Relaxed structures from a DFT study of these cases:
- H2 adsorbed on amorphous WO3 with 4.1 OH per nm² (a model of tungsten's native oxide), carrying the product of Ru(PhEt)(Et-chd) → Ru(PhEt)* + Et-chd
- the reaction Ru(PhEt)* + H2 → RuH(PhEt)* + H* (with that H on an atom that held the fragment) on amorphous WO3 with 4.1 OH per nm² (a model of tungsten's native oxide), carrying the product of Ru(PhEt)(Et-chd) → Ru(PhEt)* + Et-chd
- the reaction Ru(PhEt)* + H2 → Ru(H2)* + PhEt on amorphous WO3 with 4.1 OH per nm² (a model of tungsten's native oxide), carrying the product of Ru(PhEt)(Et-chd) → Ru(PhEt)* + Et-chd
- the reaction Ru(PhEt)* + H2 → RuH(PhEt·H)* on amorphous WO3 with 4.1 OH per nm² (a model of tungsten's native oxide), carrying the product of Ru(PhEt)(Et-chd) → Ru(PhEt)* + Et-chd

They can include metastable forms and reference structures, such as a clean host or a free molecule. Learned potentials proposed many of the starting structures, and made any amorphous part.

A slab (C8H16O75RuW24, net moment 2 μB), relaxed in r2SCAN+rVV10 with the first 41 atoms held:
124
Lattice="13 0 0 -6.5 11.2583 0 0 0 30" pbc="T T F"
O 9.265 6.312 6
O 4.03 7.802 6.834
O 5.083 1.396 6.901
O 6.802 7.093 6.995
W 8.525 6.497 7.505
O 9.619 2.319 7.848
W 5.19 7.299 7.954
O -4.59 11.031 8.09
O 8.461 4.839 8.161
O -3.351 7.589 8.39
W 5.209 1.922 8.495
O -0.436 8.037 8.541
O 4.078 3.421 8.591
O 6.772 2.964 8.651
O 0 2.267 8.779
O 4.562 5.848 8.786
O 1.914 5.646 9.039
W 8.707 3.062 9.056
O 5.324 8.605 9.173
O 6.236 0.538 9.312
O -2.498 9.727 9.434
O 3.776 1.086 9.534
O 7.17 6.813 9.628
W -1.751 8.041 9.59
W 3.143 4.679 9.686
W -3.952 10.958 9.659
O -5.116 9.355 10.006
O -2.032 6.262 10.066
O 8.383 1.628 10.191
O 9.856 3.882 10.182
O 2.038 3.284 10.321
W 0.402 2.379 10.408
O 1.269 0.734 10.642
W 6.707 8.163 10.662
O -0.513 4.042 10.75
W 7.045 0.512 11.014
O 11.819 1.503 11.228
O 2.555 7.682 11.188
O 1.342 10.29 11.179
O 3.686 5.254 11.291
O -0.996 8.367 11.286
W -1.942 4.985 11.426
O 5.722 9.837 11.383
O 5.369 0.121 11.723
O 5.26 7.305 11.659
O -3.525 10.389 11.75
O 9.329 5.626 12.108
O 7.772 7.784 12.177
W 5.143 11.251 12.261
O -0.982 6.106 12.441
W 3.576 7.029 12.358
O 3.279 1.72 12.549
O 7.146 1.671 12.507
O 3.485 10.963 12.729
O 10.704 3.644 12.78
W 3.868 0.161 12.893
O 0.586 2.907 13.018
W -0.736 8.146 13.184
W 8.73 6.742 13.422
O 0.949 8.682 13.368
O 2.407 5.969 13.516
O -2.7 7.556 13.531
O 3.539 8.416 13.6
O -1.478 9.648 13.664
O 6.105 11.257 13.743
O 7.223 5.748 14.021
O 8.533 2.806 14.207
O 4.679 5.81 14.152
O 5.245 0.86 14.251
O 7.894 0.007 14.421
W 6.783 1.77 14.358
O -3.845 10.986 14.399
W 10.16 3.449 14.496
W 2.449 9.783 14.487
O 6.047 3.373 14.571
O 10.888 1.738 14.72
W 0.661 3.292 14.696
O -0.556 7.097 14.84
O 8.177 8.202 14.848
O 2.567 3.504 14.909
O 9.625 5.267 14.935
H -1.326 6.508 14.921
O -0.966 4.072 15.01
W 3.091 5.31 15.154
H 0.499 5.915 15.324
W 6.104 5.341 15.444
O 3.926 10.492 15.361
W -4.673 9.847 15.536
O 0.399 1.775 15.626
O 1.091 5.145 15.564
W 11.822 0.47 15.793
O 1.803 8.987 15.875
H 2.344 7.566 16.213
O 6.71 10.382 16.182
O 7.166 1.724 16.262
O 4.472 4.677 16.263
O 2.927 6.753 16.272
O 6.254 6.775 16.354
O 9.827 3.25 16.532
H 7.454 3.426 16.535
H 7.792 1.057 16.563
O 7.415 4.416 16.593
H -2.507 7.831 16.762
O -3.656 9.744 16.903
H 10.409 2.673 17.053
Ru 9.395 5.147 17.114
H -0.836 6.057 17.33
O 11.326 0.983 17.351
C -2.751 7.086 17.507
C -1.799 6.078 17.822
H 8.216 7.784 17.765
C -4.043 7.062 18.072
C -2.184 5.031 18.692
H 6.483 6.325 18.685
H -1.516 4.188 18.834
C 8.564 5.996 18.928
C 9.511 4.99 19.255
C 7.159 5.911 19.434
H 6.886 4.863 19.577
H 9.2 4.131 19.837
H 7.272 7.735 20.611
C 7.024 6.682 20.751
H 5.999 6.622 21.116
H 7.685 6.277 21.519

A slab (C8H18O75RuW24), relaxed in r2SCAN+rVV10 with the first 41 atoms held:
126
Lattice="13 0 0 -6.5 11.2583 0 0 0 30" pbc="T T F"
O 9.265 6.312 6
O 4.03 7.802 6.834
O 5.083 1.396 6.901
O 6.802 7.093 6.995
W 8.525 6.497 7.505
O 9.619 2.319 7.848
W 5.19 7.299 7.954
O -4.59 11.031 8.09
O 8.461 4.839 8.161
O -3.351 7.589 8.39
W 5.209 1.922 8.495
O -0.436 8.037 8.541
O 4.078 3.421 8.591
O 6.772 2.964 8.651
O 0 2.267 8.779
O 4.562 5.848 8.786
O 1.914 5.646 9.039
W 8.707 3.062 9.056
O 5.324 8.605 9.173
O 6.236 0.538 9.312
O -2.498 9.727 9.434
O 3.776 1.086 9.534
O 7.17 6.813 9.628
W -1.751 8.041 9.59
W 3.143 4.679 9.686
W -3.952 10.958 9.659
O -5.116 9.355 10.006
O -2.032 6.262 10.066
O 8.383 1.628 10.191
O 9.856 3.882 10.182
O 2.038 3.284 10.321
W 0.402 2.379 10.408
O 1.269 0.734 10.642
W 6.707 8.163 10.662
O -0.513 4.042 10.75
W 7.045 0.512 11.014
O 11.819 1.503 11.228
O 2.555 7.682 11.188
O 1.342 10.29 11.179
O 3.686 5.254 11.291
O -0.996 8.367 11.286
W -1.941 4.985 11.426
O 5.719 9.837 11.383
O 5.367 0.127 11.723
O 5.262 7.303 11.659
O -3.526 10.388 11.752
O 9.33 5.626 12.11
O 7.774 7.785 12.177
W 5.141 11.251 12.26
O -0.981 6.107 12.442
W 3.578 7.027 12.356
O 7.152 1.663 12.511
O 3.273 1.717 12.555
O 3.483 10.963 12.734
O 10.709 3.645 12.784
W 3.868 0.16 12.894
O 0.588 2.914 13.018
W -0.734 8.147 13.184
W 8.73 6.745 13.421
O 0.952 8.682 13.369
O 2.413 5.969 13.519
O -2.699 7.559 13.53
O 3.543 8.416 13.597
O 12.606 0.001 13.739
O -1.475 9.651 13.659
O 7.228 5.751 14.028
O 8.538 2.802 14.209
O 4.685 5.809 14.156
O 5.245 0.864 14.251
O 7.891 0.001 14.433
W 6.785 1.767 14.362
O -3.836 10.978 14.408
W 10.162 3.45 14.499
W 2.456 9.782 14.484
O 6.056 3.373 14.571
O 10.89 1.737 14.719
W 0.665 3.293 14.697
O -0.555 7.102 14.843
O 2.57 3.502 14.916
O 9.63 5.264 14.937
H -1.327 6.517 14.927
O 8.181 8.198 14.855
O -0.964 4.066 15.019
W 3.096 5.309 15.156
H 0.502 5.918 15.319
O 3.93 10.495 15.361
W 6.108 5.339 15.45
W -4.673 9.843 15.541
O 0.404 1.772 15.622
O 1.094 5.148 15.559
W 11.825 0.472 15.791
O 1.824 8.974 15.874
H 2.36 7.567 16.214
O 6.705 10.377 16.174
O 7.161 1.724 16.267
O 4.478 4.67 16.264
O 2.933 6.745 16.281
O 6.256 6.772 16.362
O 9.829 3.248 16.534
H 7.461 3.425 16.541
H 7.751 1.031 16.579
O 7.421 4.415 16.597
H -0.395 9.834 16.627
H -2.501 7.835 16.77
H -1.032 10.195 16.765
O -3.672 9.745 16.921
H 10.411 2.67 17.054
Ru 9.402 5.146 17.117
H -0.829 6.059 17.329
O 11.34 0.989 17.351
C -2.745 7.087 17.512
C -1.792 6.079 17.823
H 8.221 7.781 17.775
C -4.036 7.06 18.078
C -2.173 5.03 18.691
H 6.492 6.317 18.693
H -1.504 4.188 18.832
C 8.574 5.992 18.933
C 9.523 4.986 19.257
C 7.17 5.905 19.442
H 6.899 4.856 19.587
H 9.214 4.126 19.838
H 7.284 7.731 20.616
C 7.036 6.678 20.757
H 6.011 6.618 21.124
H 7.698 6.274 21.525

A slab (C8H16O75RuW24), relaxed in r2SCAN+rVV10 with the first 41 atoms held:
124
Lattice="13 0 0 -6.5 11.2583 0 0 0 30" pbc="T T F"
O 9.265 6.312 6
O 4.03 7.802 6.834
O 5.083 1.396 6.901
O 6.802 7.093 6.995
W 8.525 6.497 7.505
O 9.619 2.319 7.848
W 5.19 7.299 7.954
O -4.59 11.031 8.09
O 8.461 4.839 8.161
O -3.351 7.589 8.39
W 5.209 1.922 8.495
O -0.436 8.037 8.541
O 4.078 3.421 8.591
O 6.772 2.964 8.651
O 0 2.267 8.779
O 4.562 5.848 8.786
O 1.914 5.646 9.039
W 8.707 3.062 9.056
O 5.324 8.605 9.173
O 6.236 0.538 9.312
O -2.498 9.727 9.434
O 3.776 1.086 9.534
O 7.17 6.813 9.628
W -1.751 8.041 9.59
W 3.143 4.679 9.686
W -3.952 10.958 9.659
O -5.116 9.355 10.006
O -2.032 6.262 10.066
O 8.383 1.628 10.191
O 9.856 3.882 10.182
O 2.038 3.284 10.321
W 0.402 2.379 10.408
O 1.269 0.734 10.642
W 6.707 8.163 10.662
O -0.513 4.042 10.75
W 7.045 0.512 11.014
O 11.819 1.503 11.228
O 2.555 7.682 11.188
O 1.342 10.29 11.179
O 3.686 5.254 11.291
O -0.996 8.367 11.286
W -1.941 4.985 11.426
O 5.72 9.837 11.381
O 5.369 0.123 11.725
O 5.261 7.304 11.66
O -3.525 10.388 11.751
O 9.331 5.623 12.11
O 7.774 7.783 12.175
W 5.142 11.25 12.26
O -0.981 6.107 12.441
W 3.577 7.028 12.357
O 7.147 1.67 12.507
O 3.275 1.715 12.558
O 3.484 10.962 12.731
O 10.713 3.644 12.784
W 3.868 0.157 12.896
O 0.588 2.914 13.019
W -0.736 8.145 13.184
W 8.729 6.743 13.421
O 0.95 8.681 13.369
O 2.411 5.969 13.52
O -2.7 7.558 13.526
O 3.539 8.414 13.601
O -1.476 9.649 13.664
O 6.106 11.256 13.739
O 7.226 5.747 14.022
O 8.538 2.804 14.204
O 4.682 5.809 14.154
O 5.247 0.861 14.253
O 7.893 0.007 14.425
W 6.786 1.766 14.358
O -3.837 10.974 14.407
W 10.163 3.448 14.498
W 2.45 9.78 14.486
O 6.053 3.372 14.572
O 10.89 1.733 14.718
W 0.665 3.291 14.699
O -0.557 7.098 14.841
O 2.57 3.503 14.917
O 9.631 5.262 14.937
H -1.328 6.511 14.923
O 8.179 8.193 14.852
O -0.964 4.062 15.023
W 3.094 5.31 15.156
H 0.5 5.916 15.32
W 6.107 5.338 15.445
O 3.928 10.493 15.362
W -4.67 9.837 15.542
O 0.404 1.769 15.621
O 1.092 5.147 15.561
W 11.825 0.466 15.788
O 1.811 8.984 15.878
H 2.351 7.567 16.215
O 6.709 10.375 16.175
O 7.172 1.728 16.265
O 4.477 4.675 16.266
O 2.929 6.75 16.278
O 6.26 6.771 16.357
O 9.823 3.238 16.532
H 7.464 3.424 16.525
H 7.801 1.064 16.566
O 7.423 4.415 16.589
H -2.513 7.83 16.78
O -3.663 9.734 16.917
H 10.409 2.663 17.051
Ru 9.403 5.138 17.118
O 11.341 0.987 17.348
H -0.83 6.055 17.319
C -2.747 7.078 17.52
C -1.789 6.071 17.819
H 8.222 7.766 17.798
C -4.034 7.043 18.094
H 6.521 6.288 18.648
C -2.165 5.018 18.683
H -1.494 4.175 18.815
C 8.582 5.974 18.954
H 6.793 3.795 19.124
C 9.535 4.967 19.258
C 7.165 5.907 19.444
H 9.241 4.098 19.83
C 6.681 4.543 19.911
H 5.623 4.596 20.166
H 7.087 6.635 20.262
H 7.213 4.197 20.799

A slab (C8H16O75RuW24), relaxed in r2SCAN+rVV10 with the first 41 atoms held:
124
Lattice="13 0 0 -6.5 11.2583 0 0 0 30" pbc="T T F"
O 9.265 6.312 6
O 4.03 7.802 6.834
O 5.083 1.396 6.901
O 6.802 7.093 6.995
W 8.525 6.497 7.505
O 9.619 2.319 7.848
W 5.19 7.299 7.954
O -4.59 11.031 8.09
O 8.461 4.839 8.161
O -3.351 7.589 8.39
W 5.209 1.922 8.495
O -0.436 8.037 8.541
O 4.078 3.421 8.591
O 6.772 2.964 8.651
O 0 2.267 8.779
O 4.562 5.848 8.786
O 1.914 5.646 9.039
W 8.707 3.062 9.056
O 5.324 8.605 9.173
O 6.236 0.538 9.312
O -2.498 9.727 9.434
O 3.776 1.086 9.534
O 7.17 6.813 9.628
W -1.751 8.041 9.59
W 3.143 4.679 9.686
W -3.952 10.958 9.659
O -5.116 9.355 10.006
O -2.032 6.262 10.066
O 8.383 1.628 10.191
O 9.856 3.882 10.182
O 2.038 3.284 10.321
W 0.402 2.379 10.408
O 1.269 0.734 10.642
W 6.707 8.163 10.662
O -0.513 4.042 10.75
W 7.045 0.512 11.014
O 11.819 1.503 11.228
O 2.555 7.682 11.188
O 1.342 10.29 11.179
O 3.686 5.254 11.291
O -0.996 8.367 11.286
W -1.942 4.985 11.425
O 5.722 9.838 11.383
O 5.37 0.121 11.725
O 5.261 7.305 11.66
O -3.525 10.388 11.75
O 9.327 5.62 12.112
O 7.771 7.781 12.176
W 5.144 11.251 12.262
O -0.984 6.106 12.442
W 3.577 7.028 12.357
O 7.144 1.675 12.505
O 3.279 1.718 12.551
O 3.487 10.963 12.73
O 10.712 3.638 12.778
W 3.869 0.16 12.893
O 0.59 2.911 13.016
W -0.738 8.145 13.186
W 8.727 6.741 13.421
O 0.948 8.678 13.37
O 2.417 5.966 13.518
O -2.705 7.56 13.526
O 3.538 8.416 13.6
O -1.477 9.649 13.665
O 6.107 11.256 13.743
O 7.226 5.758 14.046
O 8.538 2.804 14.204
O 4.688 5.82 14.172
O 5.246 0.861 14.252
O 7.894 0.006 14.417
W 6.785 1.767 14.356
O -3.841 10.983 14.402
W 10.165 3.446 14.491
W 2.452 9.782 14.487
O 6.053 3.371 14.577
O 10.889 1.733 14.718
W 0.667 3.292 14.696
O -0.562 7.098 14.843
O 2.571 3.506 14.913
O 9.635 5.262 14.927
H -1.331 6.508 14.923
O 8.176 8.202 14.851
O -0.964 4.064 15.016
W 3.096 5.312 15.16
H 0.498 5.915 15.324
O 3.928 10.494 15.363
W 6.107 5.334 15.468
W -4.669 9.845 15.539
O 0.404 1.773 15.621
O 1.092 5.146 15.56
W 11.827 0.469 15.792
O 1.807 8.988 15.877
H 2.347 7.57 16.217
O 6.712 10.382 16.183
O 7.176 1.717 16.261
O 4.47 4.67 16.273
O 2.924 6.752 16.279
O 6.269 6.748 16.405
O 9.83 3.247 16.53
H 7.468 3.403 16.526
H 7.805 1.049 16.554
O 7.425 4.393 16.593
H -2.47 7.826 16.791
O -3.652 9.74 16.907
H 10.425 2.679 17.047
Ru 9.395 5.145 17.107
O 11.34 0.993 17.35
H -0.833 6.03 17.393
C -2.739 7.08 17.525
H 8.222 7.788 17.746
C -1.809 6.059 17.861
C -4.045 7.063 18.059
C -2.224 5.008 18.713
H -1.564 4.157 18.858
C 8.556 5.983 18.885
H 7.508 5.885 19.143
C 9.452 4.94 19.244
H 9.542 2.872 19.735
H 7.944 3.587 19.878
C 9.006 3.767 20.062
C 9.25 4.005 21.553
H 10.31 4.169 21.754
H 8.703 4.883 21.902
H 8.923 3.145 22.137

A slab (C8H18O75RuW24, net moment 2 μB), relaxed in r2SCAN+rVV10 with the first 41 atoms held:
126
Lattice="13 0 0 -6.5 11.2583 0 0 0 30" pbc="T T F"
O 9.265 6.312 6
O 4.03 7.802 6.834
O 5.083 1.396 6.901
O 6.802 7.093 6.995
W 8.525 6.497 7.505
O 9.619 2.319 7.848
W 5.19 7.299 7.954
O -4.59 11.031 8.09
O 8.461 4.839 8.161
O -3.351 7.589 8.39
W 5.209 1.922 8.495
O -0.436 8.037 8.541
O 4.078 3.421 8.591
O 6.772 2.964 8.651
O 0 2.267 8.779
O 4.562 5.848 8.786
O 1.914 5.646 9.039
W 8.707 3.062 9.056
O 5.324 8.605 9.173
O 6.236 0.538 9.312
O -2.498 9.727 9.434
O 3.776 1.086 9.534
O 7.17 6.813 9.628
W -1.751 8.041 9.59
W 3.143 4.679 9.686
W -3.952 10.958 9.659
O -5.116 9.355 10.006
O -2.032 6.262 10.066
O 8.383 1.628 10.191
O 9.856 3.882 10.182
O 2.038 3.284 10.321
W 0.402 2.379 10.408
O 1.269 0.734 10.642
W 6.707 8.163 10.662
O -0.513 4.042 10.75
W 7.045 0.512 11.014
O 11.819 1.503 11.228
O 2.555 7.682 11.188
O 1.342 10.29 11.179
O 3.686 5.254 11.291
O -0.996 8.367 11.286
W -1.914 4.957 11.413
O 5.698 9.831 11.35
O 5.274 7.295 11.659
O 5.371 0.18 11.752
O -3.511 10.379 11.789
O 9.262 5.695 12.046
O 7.749 7.846 12.21
W 5.131 11.246 12.235
W 3.584 7.003 12.337
O -0.994 6.107 12.445
O 7.231 1.661 12.531
O 3.243 1.678 12.661
O 3.476 10.964 12.741
O 10.642 3.712 12.793
W 3.882 0.128 12.941
O 0.632 2.877 12.945
W -0.717 8.144 13.173
W 8.746 6.777 13.363
O -2.716 7.658 13.442
O 0.993 8.666 13.366
O 2.419 5.983 13.53
O 3.568 8.418 13.583
O 12.62 0.001 13.695
O -1.395 9.674 13.661
O 7.265 5.804 14.057
O 4.696 5.832 14.163
O 5.302 0.881 14.271
W 6.809 1.818 14.348
O 8.619 2.835 14.332
W 2.436 9.747 14.437
O 6.095 3.419 14.475
O -3.731 10.891 14.519
O 1.442 11.239 14.452
W 0.721 3.259 14.627
W 10.167 3.656 14.593
O 9.689 5.411 14.696
O 10.931 1.763 14.753
O 2.609 3.491 14.842
O -0.58 7.132 14.832
O -0.912 4.048 14.905
O 8.194 8.172 14.866
H -1.374 6.593 14.979
W 3.112 5.302 15.156
H 0.503 5.842 15.387
O 3.986 10.45 15.351
W 6.122 5.392 15.468
O 0.432 1.76 15.562
O 1.115 5.086 15.567
W -4.657 9.783 15.609
W 11.782 0.478 15.706
O 1.864 8.96 15.857
O 6.711 10.436 16.128
O 4.49 4.652 16.243
H 2.366 7.541 16.235
O 7.142 1.763 16.262
O 2.93 6.718 16.3
O 6.234 6.826 16.374
H 7.747 1.115 16.637
H 7.284 3.385 16.569
O 10.058 3.497 16.592
O 7.304 4.382 16.629
H 10.53 2.77 17.034
O -3.741 9.586 17.031
O 11.361 0.998 17.284
H -2.81 7.583 17.652
Ru 8.988 4.792 17.89
H 7.769 7.367 18.22
H -1.311 5.647 18.277
C -3.135 6.829 18.358
H 8.498 3.5 18.702
C -2.287 5.755 18.737
C 8.492 6.724 18.71
H 6.105 3.641 19.148
H 6.021 6.123 19.138
C 10.208 4.784 19.642
C 8.052 5.704 19.604
H -2.168 3.929 19.877
C 6.584 5.607 19.921
C 6.04 4.192 20.087
H 4.994 4.223 20.392
C 9.095 5.193 20.584
H 6.59 3.63 20.844
H 6.412 6.169 20.85
H 8.719 4.319 21.115
H 9.396 5.943 21.331

A slab (C8H18O75RuW24), relaxed in r2SCAN+rVV10 with the first 41 atoms held:
126
Lattice="13 0 0 -6.5 11.2583 0 0 0 30" pbc="T T F"
O 9.265 6.312 6
O 4.03 7.802 6.834
O 5.083 1.396 6.901
O 6.802 7.093 6.995
W 8.525 6.497 7.505
O 9.619 2.319 7.848
W 5.19 7.299 7.954
O -4.59 11.031 8.09
O 8.461 4.839 8.161
O -3.351 7.589 8.39
W 5.209 1.922 8.495
O -0.436 8.037 8.541
O 4.078 3.421 8.591
O 6.772 2.964 8.651
O 0 2.267 8.779
O 4.562 5.848 8.786
O 1.914 5.646 9.039
W 8.707 3.062 9.056
O 5.324 8.605 9.173
O 6.236 0.538 9.312
O -2.498 9.727 9.434
O 3.776 1.086 9.534
O 7.17 6.813 9.628
W -1.751 8.041 9.59
W 3.143 4.679 9.686
W -3.952 10.958 9.659
O -5.116 9.355 10.006
O -2.032 6.262 10.066
O 8.383 1.628 10.191
O 9.856 3.882 10.182
O 2.038 3.284 10.321
W 0.402 2.379 10.408
O 1.269 0.734 10.642
W 6.707 8.163 10.662
O -0.513 4.042 10.75
W 7.045 0.512 11.014
O 11.819 1.503 11.228
O 2.555 7.682 11.188
O 1.342 10.29 11.179
O 3.686 5.254 11.291
O -0.996 8.367 11.286
W -1.942 4.985 11.426
O 5.72 9.837 11.382
O 5.369 0.122 11.724
O 5.262 7.305 11.66
O -3.525 10.388 11.751
O 9.33 5.623 12.11
O 7.774 7.784 12.176
W 5.142 11.251 12.261
O -0.981 6.107 12.441
W 3.577 7.029 12.357
O 7.147 1.671 12.506
O 3.277 1.717 12.555
O 3.485 10.963 12.731
O 10.712 3.643 12.783
W 3.869 0.159 12.895
O 0.587 2.914 13.017
W -0.736 8.145 13.185
W 8.729 6.743 13.42
O 0.949 8.682 13.37
O 2.41 5.968 13.518
O -2.7 7.555 13.529
O 3.538 8.416 13.6
O -1.478 9.648 13.664
O 6.105 11.256 13.742
O 7.226 5.748 14.026
O 8.537 2.803 14.203
O 4.682 5.81 14.155
O 5.246 0.86 14.253
O 7.894 0.007 14.424
W 6.784 1.768 14.357
O -3.838 10.978 14.406
W 10.162 3.447 14.497
W 2.45 9.783 14.488
O 6.05 3.373 14.566
O 10.888 1.733 14.72
W 0.665 3.292 14.697
O -0.557 7.097 14.841
O 2.57 3.504 14.913
O 9.628 5.26 14.938
H -1.327 6.509 14.922
O 8.179 8.196 14.851
O -0.965 4.064 15.021
W 3.093 5.311 15.155
H 0.5 5.917 15.321
W 6.106 5.338 15.448
O 3.929 10.493 15.364
W -4.667 9.839 15.541
O 0.405 1.771 15.62
O 1.092 5.147 15.561
W 11.827 0.466 15.789
O 1.808 8.986 15.878
H 2.349 7.568 16.214
O 6.712 10.377 16.178
O 7.167 1.733 16.262
O 4.474 4.674 16.265
O 2.929 6.752 16.275
O 6.257 6.772 16.359
O 9.824 3.241 16.531
H 7.449 3.417 16.535
H 7.806 1.083 16.575
O 7.414 4.409 16.594
H -2.504 7.819 16.775
O -3.657 9.735 16.913
H 10.408 2.666 17.053
Ru 9.393 5.135 17.118
H -0.837 6.038 17.337
O 11.348 0.984 17.352
C -2.749 7.072 17.517
C -1.8 6.061 17.829
H 8.219 7.774 17.776
C -4.042 7.05 18.081
H 9.133 1.044 18.716
C -2.186 5.012 18.696
H 6.483 6.316 18.691
H -1.521 4.167 18.837
H 8.441 1.258 18.892
C 8.563 5.981 18.934
C 9.508 4.972 19.258
C 7.157 5.897 19.439
H 6.883 4.848 19.577
H 9.195 4.111 19.836
H 7.275 7.715 20.624
C 7.023 6.662 20.758
H 5.997 6.604 21.123
H 7.682 6.252 21.525

A slab (C8H18O75RuW24), relaxed in r2SCAN+rVV10 with the first 41 atoms held:
126
Lattice="13 0 0 -6.5 11.2583 0 0 0 30" pbc="T T F"
O 9.265 6.312 6
O 4.03 7.802 6.834
O 5.083 1.396 6.901
O 6.802 7.093 6.995
W 8.525 6.497 7.505
O 9.619 2.319 7.848
W 5.19 7.299 7.954
O -4.59 11.031 8.09
O 8.461 4.839 8.161
O -3.351 7.589 8.39
W 5.209 1.922 8.495
O -0.436 8.037 8.541
O 4.078 3.421 8.591
O 6.772 2.964 8.651
O 0 2.267 8.779
O 4.562 5.848 8.786
O 1.914 5.646 9.039
W 8.707 3.062 9.056
O 5.324 8.605 9.173
O 6.236 0.538 9.312
O -2.498 9.727 9.434
O 3.776 1.086 9.534
O 7.17 6.813 9.628
W -1.751 8.041 9.59
W 3.143 4.679 9.686
W -3.952 10.958 9.659
O -5.116 9.355 10.006
O -2.032 6.262 10.066
O 8.383 1.628 10.191
O 9.856 3.882 10.182
O 2.038 3.284 10.321
W 0.402 2.379 10.408
O 1.269 0.734 10.642
W 6.707 8.163 10.662
O -0.513 4.042 10.75
W 7.045 0.512 11.014
O 11.819 1.503 11.228
O 2.555 7.682 11.188
O 1.342 10.29 11.179
O 3.686 5.254 11.291
O -0.996 8.367 11.286
W -1.942 4.985 11.426
O 5.721 9.838 11.382
O 5.369 0.122 11.725
O 5.262 7.306 11.66
O -3.525 10.388 11.751
O 9.33 5.623 12.11
O 7.775 7.783 12.176
W 5.143 11.251 12.261
O -0.981 6.107 12.441
W 3.577 7.029 12.357
O 7.147 1.671 12.506
O 3.277 1.717 12.555
O 3.485 10.963 12.731
O 10.712 3.643 12.783
W 3.869 0.159 12.895
O 0.587 2.914 13.017
W -0.736 8.145 13.185
W 8.729 6.742 13.421
O 0.949 8.682 13.37
O 2.41 5.969 13.518
O -2.701 7.555 13.529
O 3.538 8.416 13.6
O -1.479 9.648 13.664
O 6.106 11.256 13.742
O 7.226 5.748 14.026
O 8.537 2.804 14.203
O 4.682 5.81 14.155
O 5.246 0.86 14.253
O 7.894 0.007 14.424
W 6.784 1.769 14.357
O -3.838 10.978 14.406
W 10.162 3.447 14.497
W 2.45 9.782 14.488
O 6.05 3.373 14.566
O 10.888 1.733 14.72
W 0.665 3.292 14.697
O -0.557 7.097 14.841
O 2.569 3.504 14.913
O 9.628 5.26 14.938
H -1.327 6.509 14.922
O 8.179 8.196 14.851
O -0.965 4.064 15.021
W 3.093 5.311 15.155
H 0.499 5.917 15.321
W 6.106 5.338 15.449
O 3.929 10.493 15.364
W -4.668 9.839 15.541
O 0.405 1.771 15.62
O 1.092 5.147 15.562
W 11.828 0.466 15.789
O 1.808 8.986 15.877
H 2.349 7.568 16.214
O 6.712 10.376 16.178
O 7.167 1.732 16.262
O 4.474 4.674 16.265
O 2.929 6.752 16.275
O 6.257 6.772 16.359
O 9.824 3.24 16.531
H 7.449 3.417 16.535
H 7.805 1.083 16.575
O 7.414 4.409 16.594
H -2.504 7.818 16.775
O -3.657 9.735 16.913
H 10.409 2.667 17.053
Ru 9.393 5.135 17.119
H -0.836 6.038 17.337
O 11.348 0.984 17.352
C -2.749 7.072 17.517
C -1.8 6.061 17.83
H 8.219 7.774 17.776
C -4.042 7.049 18.081
H 9.135 1.045 18.717
C -2.186 5.012 18.696
H 6.483 6.315 18.691
H -1.521 4.167 18.837
H 8.443 1.259 18.892
C 8.563 5.981 18.934
C 9.508 4.972 19.258
C 7.157 5.896 19.439
H 6.883 4.848 19.577
H 9.195 4.111 19.836
H 7.275 7.715 20.624
C 7.023 6.662 20.758
H 5.997 6.604 21.123
H 7.682 6.252 21.525
